Within PBEsol ΔSCF on r2SCAN+rVV10 geometries, a surface Al atom (bonded to 3 O, and to N of the adsorbate; 0.4 Å above the adsorbate-free surface's top heavy atom) beside reacted SiH3(NiPr2) (split into C6H16NSi (on Al and O) and H (on Al)) on clean α-Al2O3(0001) (coverage 0.73 per nm²) (remark: its lab check passed, but had no case like this; its calibration, in a metal, may not carry over; other products may be lower) is found to have a core-level Al 2p3/2 binding energy (from the vacuum level of the adsorbate-free surface, calibrated to one measured line) of 78.82 eV.